titanium selenide Ti3Se4 (P6_3/m, No. 176)
functional: DFT (r2SCAN)
density: 5.00 g cm⁻³
energy above the convex hull of competing phases: -31 meV atom⁻¹
E_coh: 4.82 eV atom⁻¹
total density of states (TDOS) at E_F: 0.38 per eV per atom

hafnium niobium carbide HfNbC2 (C2/m, No. 12)
functional: DFT (r2SCAN)
density: 10.39 g cm⁻³
energy above the convex hull of competing phases: 0 meV atom⁻¹
total density of states (TDOS) at E_F: 0.26 per eV per atom

InIr2O6 (P21/m)
functional: DFT (r2SCAN)
density: 9.56 g cm⁻³
energy above the convex hull of competing phases: 88 meV atom⁻¹
E_coh: 4.80 eV atom⁻¹

ordered CdTe0.75Se0.25 (Pmm2, No. 25)
functional: r2SCAN+rVV10
density: 5.74 g cm⁻³
energy above the convex hull of competing phases: 8 meV atom⁻¹
E_coh: 2.49 eV atom⁻¹

intermetallic IrCu3 (R-3m, No. 166)
functional: DFT (r2SCAN)
density: 12.80 g cm⁻³
energy above the convex hull of competing phases: 53 meV atom⁻¹
E_coh: 4.65 eV atom⁻¹
total density of states (TDOS) at E_F: 0.51 per eV per atom

Sr3Pd7B2 (R-3m)
functional: DFT (r2SCAN)
density: 8.09 g cm⁻³
energy above the convex hull of competing phases: 3 meV atom⁻¹
E_coh: 4.48 eV atom⁻¹
total density of states (TDOS) at E_F: 0.21 per eV per atom

intermetallic PrNiIn (P-62m, No. 189)
functional: DFT (r2SCAN)
density: 8.01 g cm⁻³
energy above the convex hull of competing phases: 7 meV atom⁻¹
total density of states (TDOS) at E_F: 0.96 per eV per atom

BaAu5Ga3 (Cmcm)
functional: DFT (r2SCAN)
density: 11.71 g cm⁻³
energy above the convex hull of competing phases: 25 meV atom⁻¹
E_coh: 3.50 eV atom⁻¹
total density of states (TDOS) at E_F: 0.34 per eV per atom

ordered Bi2Te2.5S0.5 (Cm, No. 8)
functional: r2SCAN+rVV10
density: 7.44 g cm⁻³
energy above the convex hull of competing phases: 28 meV atom⁻¹
E_coh: 2.85 eV atom⁻¹

ScHfCN (R3m)
functional: DFT (r2SCAN)
density: 8.57 g cm⁻³
energy above the convex hull of competing phases: 100 meV atom⁻¹
E_coh: 7.23 eV atom⁻¹
total density of states (TDOS) at E_F: 0.08 per eV per atom

potassium silver selenide KAgSe (P4/nmm, No. 129)
functional: r2SCAN+rVV10
density: 4.93 g cm⁻³
energy above the convex hull of competing phases: 9 meV atom⁻¹
E_coh: 3.05 eV atom⁻¹
expt.: density 4.84 g/cm³ (PbFCl type, X-ray density, X-ray diffraction)

calcium platinum silicide CaPt4Si2 (Pnma, No. 62)
functional: DFT (r2SCAN)
density: 12.61 g cm⁻³
energy above the convex hull of competing phases: 142 meV atom⁻¹
E_coh: 5.71 eV atom⁻¹
total density of states (TDOS) at E_F: 0.23 per eV per atom

ScHf4N5 (Immm)
functional: DFT (r2SCAN)
density: 11.95 g cm⁻³
energy above the convex hull of competing phases: 16 meV atom⁻¹
E_coh: 7.32 eV atom⁻¹
total density of states (TDOS) at E_F: 0.28 per eV per atom

As1 N9 (P2_1/c, No. 14)
functional: r2SCAN+rVV10
density: 2.45 g cm⁻³
energy above the convex hull of competing phases: 672 meV atom⁻¹
E_coh: 3.99 eV atom⁻¹

AuSb (Fm-3m)
functional: r2SCAN+rVV10
density: 11.62 g cm⁻³
energy above the convex hull of competing phases: 32 meV atom⁻¹
E_coh: 3.31 eV atom⁻¹
total density of states (TDOS) at E_F: 0.46 per eV per atom

Ge7 Hf24 O64 Zr1 (P-42m, No. 111)
functional: DFT (r2SCAN)
density: 9.41 g cm⁻³
energy above the convex hull of competing phases: 21 meV atom⁻¹
E_coh: 7.18 eV atom⁻¹